Compound	Symmetry	System	measured	Theory	Remark	Result
MgAlCrS4	Imma	-	-	r²SCAN	-	density ρ 2.92 g cm⁻³; formation energy with respect to competing phases 5 meV atom⁻¹; cohesion energy 4.26 eV per atom
(20-21)-oriented hexagonal Mn3Ge surface	P6_3/mmc, hexagonal	-	-	r²SCAN	-	workfunction 4.21 eV
ScCrTeO6	P-31c, trigonal	-	-	HSE	-	enthalpy of formation -2.16 eV per atom
Fe2B7 (iron boride)	Pbam, orthorhombic	-	-	r²SCAN	the magnetic order is undecided	site magnetic moment (max.) 1.25 μ_B; saturation magnetic polarisation J_s 0.00 T; Fermi-level spin polarization magnitude 0.00 %; lowest energy among non-FM spin configurations, referenced to FM -27 meV per magnetic atom
Y4Si3 (yttrium silicide)	I-43d, cubic	(211) face	-	r²SCAN	-	surface energy σ 1.34 J m-2
α-NaAlO2	-	-	-	r²SCAN	-	bulk elastic modulus 150 GPa
La2Mn2O3S2	I4/mmm, tetragonal	-	-	r²SCAN	-	net spin moment 0.00 μB per atom
Li4Fe3GaO8 (lithium iron gallium oxide)	R-3m, rhombohedral	-	-	r2SCAN+U	-	bulk elastic modulus 133 GPa
wolframite-type ZnWO4	-	-	density = 7.87 g/cm³	r²SCAN	-	density ρ 7.91 g cm⁻³; formation energy with respect to competing phases -54 meV atom⁻¹; cohesion energy 5.61 eV per atom
Al2PN	I-42d, tetragonal	-	-	r²SCAN	-	computed band gap 1.89 eV
(001)-oriented ordered Zr0.8Ti0.2N surface	I4/m, tetragonal	-	-	r²SCAN	-	surface energy σ 1.52 J m-2
Cd2ZnTe2Se	Cmc2_1, orthorhombic	-	-	HSE06+D3	-	computed direct band gap 1.85 eV; computed band gap with SOC 1.62 eV; density ρ 5.90 g cm⁻³; formation energy with respect to competing phases 29 meV atom⁻¹
Li2SnN2	P-3m1	-	-	AFQMC on cohesion (with the RPA's size correction)	-	AFQMC cohesive energy 3.66 eV per atom; fraction of the cohesive energy due to electron correlation 54 %
LuAgGe (lutetium silver germanide)	P-62m, hexagonal	-	-	r²SCAN	-	net spin moment 0.00 μB per atom
quaternary Heusler MnCoNiSn	-	-	-	r²SCAN	-	average volume per atom 13.8 Å^3/atom
Ca5Sb3 (calcium antimonide)	P6_3/mcm, hexagonal	-	-	r2SCAN+rVV10	-	bulk elastic modulus 41 GPa
LiZnSb (lithium zinc antimonide)	F-43m, cubic	(111) face	-	r²SCAN	may be polar	surface energy σ 0.45 J m-2
Cr2F5 (chromium fluoride)	C2/c, monoclinic	-	-	r2SCAN+U	-	net spin moment 0.00 μB per atom
ordered Sr0.25Ca0.75O	Pm-3m, cubic	-	-	r²SCAN	-	net spin moment 0.00 μB per atom
AgCu3Se3 (silver copper selenide)	R-3, rhombohedral	-	-	r²SCAN	-	average volume per atom 19.1 Å^3/atom
RbBiO2 (rubidium bismuth oxide)	C2/c, monoclinic	-	-	HSE	-	computed direct band gap 3.06 eV
(10-11)-oriented intermetallic LaMg2Bi2 surface	P-3m1, trigonal	-	-	r²SCAN	-	surface energy σ 0.42 J m-2
intermetallic LiCaBi	Pnma, orthorhombic	-	-	HSE	-	computed direct band gap 1.10 eV; computed band gap with SOC 0.52 eV
CuP2Se	Pbca, orthorhombic	-	-	HSE	-	computed direct band gap 1.61 eV; computed band gap with SOC 1.52 eV
LiAsTeO6	P-31c, trigonal	-	-	r²SCAN	-	shear elastic modulus 42 GPa; modulus of elasticity in tension 108 GPa
YIn(PO4)2	I-4m2	-	-	r²SCAN	-	enthalpy of formation -2.75 eV per atom
Hf3Co4Si4 (hafnium cobalt silicide)	Immm, orthorhombic	-	-	r²SCAN	-	site magnetic moment (max.) 0.56 μ_B; saturation magnetic polarisation J_s 0.15 T; Fermi-level spin polarization magnitude 1 %; lowest energy among non-FM spin configurations, referenced to FM 6 meV per magnetic atom
SrCa2O3 (strontium calcium oxide)	Immm, orthorhombic	-	-	HSE	-	computed direct band gap 5.16 eV
CsSbO3	R-3, rhombohedral	-	-	r2SCAN+rVV10	-	average volume per atom 18.5 Å^3/atom
BaSi6N8	Imm2, orthorhombic	-	-	diffusion Monte Carlo on cohesion (with LDA's fixed nodes)	-	E_coh (DMC) 5.91 eV per atom
FeTa2S6 (iron tantalum sulfide)	P-31m, trigonal	-	-	r²SCAN	-	enthalpy of formation -0.90 eV per atom
(10-12)-oriented intermetallic Zr3Tc2Zn surface	P-3m1, trigonal	-	-	r²SCAN	-	workfunction 4.17 eV